| Compound | Space group | System | Functional | Surface energy [J/m2] |
|---|---|---|---|---|
| SrAuAs | P63/mmc | (11-20) surface, 6.7 Å film | PET-MAD-S 1.6 (machine-learned potential) | 0.79 |